Crystal	System	Functional	Remark	Result
fluorinated α-Al₂O₃(0001) [15.3 bridging F nm⁻², 4.4 O nm⁻² → 2 F each]	reaction O(surface) + F2(g) → 2 F(surface) + 1/2 O2(g), 1.37 nm² cell	rev-vdW-DF2//r2SCAN+rVV10	not checked against measurements; a rebuilt layer, which a real surface needn't reach	ΔEr averaged over coverage from 0 to this value -3.65 eV
initially clean Ir(111) after adsorption of 3.9 Cl atoms per nm²	reaction HCl(g) → Cl(surface) + 1/2 H2(g), 0.76 nm² cell	r2SCAN+rVV10	this method missed its lab check	ΔEr averaged over coverage from 0 to this value -1.03 eV
initially clean Cu(110) after adsorption of 8.4 O atoms per nm²	reaction H2O(g) → O(surface) + H2(g), 0.72 nm² cell	RPBE//r2SCAN+rVV10	r2SCAN+rVV10 missed its lab check; a rebuilt layer, which a real surface needn't reach	ΔEr averaged over coverage from 0 to this value 0.98 eV
hydroxylated monoclinic HfO₂ (001) slab, 7.6 bridging OH per nm², 3.8 OH per nm² replaced by Cl	reaction OH(surface) + HCl(g) → Cl(surface) + H2O(g), 1.05 nm² cell	RPBE//r2SCAN+rVV10	not checked against measurements	ΔEr averaged over coverage from 0 to this value -0.06 eV; coverage-averaged reaction energy, 1.9 nm⁻² → this coverage 0.06 eV
initially bare anatase TiO2(101), after replacing 1.7 O per nm² by S	reaction O(surface) + 1/2 S2(g) → S(surface) + 1/2 O2(g), 1.16 nm² cell	rev-vdW-DF2//r2SCAN+rVV10	not checked against measurements	ΔEr averaged over coverage from 0 to this value 1.88 eV
initially clean Al(111) after adsorption of 10.9 Cl atoms per nm²	reaction 1/2 Cl2(g) → Cl(surface), 0.83 nm² cell	RPBE//r2SCAN+rVV10	r2SCAN+rVV10 missed its lab check; a rebuilt layer, which a real surface needn't reach	ΔEr averaged over coverage from 0 to this value -1.88 eV; coverage-averaged reaction energy, 7.3 nm⁻² → this coverage -1.84 eV
rearranged, initially bare β-Si₃N₄(0001) with 4.0 N/nm² each replaced by 3 F	reaction N(surface) + 3 HF(g) → 3 F(surface) + NH3(g), 1.50 nm² cell	HSE06//r2SCAN+rVV10	not checked against measurements; a rebuilt layer, which a real surface needn't reach; its edge-sharing tetrahedra may be unusually reactive	ΔEr averaged over coverage from 0 to this value -6.25 eV; coverage-averaged reaction energy, 2.7 nm⁻² → this coverage -4.22 eV
silicon (111) surface, fully chlorine-terminated with one Cl per top Si atom, after adsorbing 6.9 Cl per nm²	reaction Cl(g) → Cl(surface), 1.15 nm² cell	rev-vdW-DF2//r2SCAN+rVV10	r2SCAN+rVV10 missed its lab check on metals; a rebuilt layer, which a real surface needn't reach	ΔEr averaged over coverage from 0 to this value -2.56 eV
Cl-covered AlN(101̄0) at a coverage of 8.6 Cl atoms/nm², starting from the clean surface	reaction HCl(g) → Cl(surface) + 1/2 H2(g), 0.93 nm² cell	HSE06//r2SCAN+rVV10	not checked against measurements; a rebuilt layer, which a real surface needn't reach	ΔEr averaged over coverage from 0 to this value -0.42 eV
initially clean Pt(111) after adsorption of 30.0 O atoms per nm²	reaction 1/2 O2(g) → O(surface), 0.80 nm² cell	rev-vdW-DF2//r2SCAN+rVV10	r2SCAN+rVV10 missed its lab check; a rebuilt layer, which a real surface needn't reach; r2SCAN+rVV10's magnetism here may be an artefact	ΔEr averaged over coverage from 0 to this value -0.86 eV; coverage-averaged reaction energy, 22.5 nm⁻² → this coverage -1.01 eV
initially clean wurtzite-structure ZnO(101̄0) after S-for-O substitution at 4.5 nm⁻²	reaction O(surface) + 1/2 S2(g) → S(surface) + 1/2 O2(g), 1.34 nm² cell	rev-vdW-DF2//r2SCAN+rVV10	not checked against measurements	ΔEr averaged over coverage from 0 to this value 0.66 eV
hydroxylated monoclinic ZrO2(-111), with 4.5 bridging OH per nm², after adsorbing 0.8 HF per nm²	reaction HF(g) → HF(surface, split or whole), 1.33 nm² cell	HSE06//r2SCAN+rVV10	not checked against measurements; a rebuilt layer, which a real surface needn't reach	ΔEr averaged over coverage from 0 to this value -1.67 eV
OH-bearing a-SiO₂ + 0.7 HCl(ads)/nm² in a rearranged geometry	reaction HCl(g) → HCl(surface, split or whole), 1.45 nm² cell	RPBE//r2SCAN+rVV10	not checked against measurements; one patch of a glass that a learned potential made	ΔEr averaged over coverage from 0 to this value -0.20 eV
rearranged form of hydroxylated hexagonal La2O3(0001), with OH, after replacing 5.0 OH per nm² by F	reaction OH(surface) + HF(g) → F(surface) + H2O(g), 1.20 nm² cell	HSE06//r2SCAN+rVV10	not checked against measurements	ΔEr averaged over coverage from 0 to this value -0.88 eV; coverage-averaged reaction energy, 2.5 nm⁻² → this coverage -0.82 eV
initially clean Ru(0001) after adsorption of 7.9 S atoms per nm²	reaction S(g) → S(surface), 0.76 nm² cell	RPBE//r2SCAN+rVV10	r2SCAN+rVV10 missed its lab check	ΔEr averaged over coverage from 0 to this value -4.75 eV
O-covered TiN(100) at a coverage of 1.4 O atoms/nm², starting from the clean surface	reaction 1/2 O2(g) → O(surface), 0.71 nm² cell	rev-vdW-DF2//r2SCAN+rVV10	not checked against measurements; a rebuilt layer, which a real surface needn't reach	ΔEr averaged over coverage from 0 to this value -3.02 eV